DFT results

Q: What does r²SCAN give for Nb-substituted InGaZnO4 (R3m, 11.1% of the In sublattice, 1.4×10²¹ cm⁻³) (layered Ga/Zn ordering, periodically repeated neutral impurities of Cs symmetry, r2SCAN lattice of the pure host crystal, spin-orbit coupling not included) (remark: not checked against measurements; another form is close in energy, and other methods may prefer it)?
A: The Fermi level position above the conduction band edge of the undoped host in the rigid-band approximation (RBA) at the same electron count is 1.338 eV and the DOS(EF) of the pristine host under equivalent rigid-band electron doping is 2.1e+21 per eV per cm³.

Q: What does r²SCAN give for P63mc ZnO containing 2.6×10²¹ cm⁻³ of Hf_Zn substitutional defects (6.25% of Zn sites) (periodically repeated neutral dopants, lattice constants fixed at the undoped r2SCAN values, no SOC) (remark: not checked against measurements)?
A: The EF − E_CBM of the pure host at equal electron concentration with a homogeneous compensating background charge is 2.436 eV.

Q: What does TASK on r²SCAN geometries give for InAs:S (F-43m, N_S = 2.8×10²⁰ cm⁻³, 1.56% of As sites) (periodically arranged neutral impurities, cell dimensions from r2SCAN+rVV10 for the undoped crystal, no spin-orbit interaction) (remark: not checked against measurements; the sampled k-points may miss some valleys)?
A: The Fermi energy measured from the bottom of the conduction band is 1.137 eV.

Task: estimate the LAK on r²SCAN geometries result for P-4m2 Si3Ge with 12.5% P substitution on the Ge sublattice (1.5×10²¹ cm⁻³) (neutral dopants arranged periodically in an ordered alloy, fixed undoped r2SCAN cell, without spin-orbit interaction) (remark: not checked against measurements; the sampled k-points may miss some valleys).
Answer: EF − E_CBM of the pure host at equal electron concentration with a homogeneous compensating background charge 0.492 eV

Task: estimate the TASK on r²SCAN geometries result for InAs (F-43m) with Sn on 1.56% of the In sites (2.8×10²⁰ cm⁻³) (periodic array of neutral dopants, at the undoped r2SCAN+rVV10 lattice, no spin-orbit coupling) (remark: not checked against measurements; the sampled k-points may miss some valleys).
Answer: EF − E_CBM of the pure host at equal electron concentration with a homogeneous compensating background charge 1.133 eV

Task: estimate the TASK on r²SCAN geometries result for 4H-SiC (P63mc) with Sb on 2.08% of the C sites (1.0×10²¹ cm⁻³) (periodic array of neutral dopants, site beside 4 Si (hexagonal), at the undoped r2SCAN lattice, site symmetry 3m, no spin-orbit coupling) (remark: not checked against measurements; another form is close in energy, and other methods may prefer it).
Answer: EF − E_CBM of the pure host at equal electron concentration with a homogeneous compensating background charge 0.382 eV

Q: What does LAK on r²SCAN geometries give for 0.781 at.% As-substituted Si (Fd-3m, impurity density 3.9×10²⁰ cm⁻³) (periodically repeated neutral dopants, lattice constants fixed at the undoped r2SCAN values, no SOC) (remark: not checked against measurements)?
A: The Fermi level position above the conduction band edge of the undoped host in the rigid-band approximation (RBA) at the same electron count is 0.158 eV and the DOS(EF) of the pristine host under equivalent rigid-band electron doping is 4.2e+21 per eV per cm³.

Q: What does r²SCAN give for SiGe (F-43m) with Sb on 3.7% of the Si sites (8.7×10²⁰ cm⁻³) (ordered alloy, periodic array of neutral dopants, at the undoped r2SCAN lattice, no spin-orbit coupling) (remark: not checked against measurements)?
A: The Fermi energy measured from the bottom of the conduction band is 0.259 eV.

Task: estimate the r²SCAN result for SnO2 (P42/mnm) with P on 4.17% of the Sn sites (1.1×10²¹ cm⁻³) (periodic array of neutral dopants, at the undoped r2SCAN lattice, no spin-orbit coupling) (remark: not checked against measurements).
Answer: Fermi level position above the conduction band edge of the undoped host in the rigid-band approximation (RBA) at the same electron count 1.293 eV and DOS(EF) of the pristine host under equivalent rigid-band electron doping 1.8e+21 per eV per cm³

Q: What does TASK on r²SCAN geometries give for Ge (Fd-3m) with Bi on 0.463% of the Ge sites (2.0×10²⁰ cm⁻³) (periodic array of neutral dopants, at the undoped r2SCAN lattice, no spin-orbit coupling, conduction band edge taken at L) (remark: not checked against measurements; the sampled k-points may miss some valleys)?
A: The Fermi energy measured from the bottom of the conduction band is 0.186 eV.

Task: estimate the HSE06 on r²SCAN geometries result for InP:Si (F-43m, N_Si = 7.3×10²⁰ cm⁻³, 3.7% of In sites) (periodically arranged neutral impurities, cell dimensions from r2SCAN+rVV10 for the undoped crystal, no spin-orbit interaction) (remark: not checked against measurements).
Answer: Fermi level position above the conduction band edge of the undoped host in the rigid-band approximation (RBA) at the same electron count 1.006 eV and DOS(EF) of the pristine host under equivalent rigid-band electron doping 4.7e+21 per eV per cm³

Q: What does LAK on r²SCAN geometries give for InP:Te (F-43m, N_Te = 6.1×10²⁰ cm⁻³, 3.12% of P sites) (periodically arranged neutral impurities, cell dimensions from r2SCAN+rVV10 for the undoped crystal, no spin-orbit interaction) (remark: not checked against measurements)?
A: The Fermi level position above the conduction band edge of the undoped host in the rigid-band approximation (RBA) at the same electron count is 0.819 eV and the DOS(EF) of the pristine host under equivalent rigid-band electron doping is 5.2e+21 per eV per cm³.

Task: estimate the HSE06 on r²SCAN geometries result for SnO2 (P42/mnm) doped on the O site at an atomic ratio Cl/(Cl+O) of 2.08% (1.1×10²¹ cm⁻³) (neutral dopants in a periodic supercell, undoped r2SCAN lattice parameters, C2v site symmetry, without SOC) (remark: not checked against measurements; another form is close in energy, and other methods may prefer it).
Answer: Fermi level position above the conduction band edge of the undoped host in the rigid-band approximation (RBA) at the same electron count 1.317 eV and DOS(EF) of the pristine host under equivalent rigid-band electron doping 1.7e+21 per eV per cm³

Q: What does HSE06 on r²SCAN geometries give for 3C-SiC:N (F-43m, [N] = 1.8×10²¹ cm⁻³, 3.7% of C sites) (periodically repeated neutral dopants, lattice constants fixed at the undoped r2SCAN values, no SOC) (remark: not checked against measurements)?
A: The Fermi level position above the conduction band edge of the undoped host in the rigid-band approximation (RBA) at the same electron count is 0.728 eV and the DOS(EF) of the pristine host under equivalent rigid-band electron doping is 4.2e+21 per eV per cm³.

Task: estimate the r²SCAN result for 3C-SiC:Sb (F-43m, [Sb] = 1.8×10²¹ cm⁻³, 3.7% of C sites) (periodically repeated neutral dopants, lattice constants fixed at the undoped r2SCAN values, no SOC) (remark: not checked against measurements).
Answer: Fermi energy measured from the bottom of the conduction band 0.639 eV

Q: What does HSE06 on r²SCAN geometries give for As-doped 4H-SiC (P6₃mc, 1.3×10²¹ cm⁻³, 2.78% of Si sites substituted) (uncharged dopants in a regular array, each on a quasi-cubic site next to 4 carbon atoms, r2SCAN lattice as before doping, 3m symmetry at the dopant, SOC ignored) (remark: not checked against measurements; another form is close in energy, and other methods may prefer it)?
A: The Fermi energy measured from the bottom of the conduction band is 0.349 eV.